BaFO4Re (C2/m)
functional: HSE06
calculated bandgap energy: 5.53 eV

BaLaGaO4 (barium lanthanum gallium oxide) (P2_12_12_1)
functional: r²SCAN
average QTAIM atomic volume of Ba: 23.3 Å³
average QTAIM atomic volume of La: 17.9 Å³
average QTAIM atomic volume of Ga: 8.5 Å³
average QTAIM atomic volume of O: 14.4 Å³

CeClMoO4 (P2_1/c)
functional: r2SCAN+U
effective mass of electrons along the crystallographic c axis: 1.8 m₀
electron m* (∥ b): 5.8 m₀

Li2PbIrCl8 (P2/m)
functional: r²SCAN
average volume per atom: 23.4 Å3/atom